Formula	Symmetry	Functional	Result
AlBN$_2$	R-3m	r2SCAN, averaged at 300 K	mean hole mass 1.113 mₑ
Hg$_3$GeSeS$_4$	P1	r2SCAN, averaged at 300 K	mean hole mass 0.97 mₑ
SnGeS2	Pmn21	r2SCAN+rVV10, averaged at 300 K	mean hole mass 0.46 mₑ
ZnGa2SiN4	I-42m	r2SCAN, averaged at 300 K	mean hole mass 1.57 mₑ
InSnSbO$_6$	P312	r2SCAN, averaged at 300 K	mean hole mass 3.82 mₑ
MgGa$_2$Si$_2$O$_8$	Cmce	r2SCAN, averaged at 300 K	mean hole mass 2.42 mₑ
HfGeTe4	Cmc21	a calculation of effective masses (r2SCAN on HSE06+D3's structure, without spin-orbit coupling)	mean hole mass 0.49 mₑ; density-of-states mass of the electrons 0.64 mₑ; electron mass in the lightest direction 0.32 mₑ; electron mass in the heaviest direction 0.40 mₑ; electrons' distance to the next band at their edge 0.00 eV; density-of-states mass of the holes 0.59 mₑ
silver aluminum sulfide (AgAlS$_2$)	P-4m2	r2SCAN, averaged at 300 K	mean hole mass 1.67 mₑ
CaGa$_2$SiO$_6$	C2	r2SCAN, averaged at 300 K	mean hole mass 6.18 mₑ
MgCdO$_2$	Fd-3m	r2SCAN, averaged at 300 K	mean hole mass 2.18 mₑ
MgGeO3	R-3c	a calculation of effective masses (r2SCAN on HSE06's structure, without spin-orbit coupling)	mean hole mass 1.92 mₑ; density-of-states mass of the electrons 0.39 mₑ; electron mass in the lightest direction 0.34 mₑ; electron mass in the heaviest direction 0.43 mₑ; electrons' distance to the next band at their edge 3.88 eV; density-of-states mass of the holes 6.32 mₑ
BaMn2As2	I4/mmm	r2SCAN+rVV10, averaged at 300 K	mean hole mass 0.91 mₑ